DFT results

1. 4H-SiC, Sc-for-C substitution (Sc_C), 4H, C(h) site, q = +1, Sc off-site in an interstitial-vacancy-like geometry, no phonon-carrier scattering, n_def = 1e20 cm⁻³, T = 300 K, RTA: r²SCAN + T-matrix and Boltzmann transport (remark: this method missed its lab check on dopants that give free carriers; the defect's scattering is probably a little low) vibrational frequency below which modes carry 50% of the phonon heat flux 2.4 THz, phonon mean free path ℓ at which the normalised accumulated κ is 50% 1900 nm